r²SCAN run on Ca₃ZnGe₅O₁₄ [P321] finished: root mean square atomic displacement (O, ∥ c, 298 K) = 0.097 Å, rms vibrational amplitude of oxygen in a direction perpendicular to c at 298 K = 0.106 Å
r²SCAN run on ScNi4As2 [P42/mnm] finished: heat of formation = -0.6 eV atom⁻¹
r²SCAN run on GdOCl [P4/nmm], at 600 K finished: median phonon mean free path for heat conduction = 4.0 nm, median v_g of heat-carrying phonons = 2.5 km/s, median relaxation time of heat-carrying phonons = 1.8 ps
r2SCAN+U run on YCoTeO₆ [P3̄1c], 300 K finished: cutoff frequency for 50% of the phonon heat transport in 100 nm grains = 104 cm-1, cutoff frequency for 90% of the phonon heat transport in 100 nm grains = 258 cm-1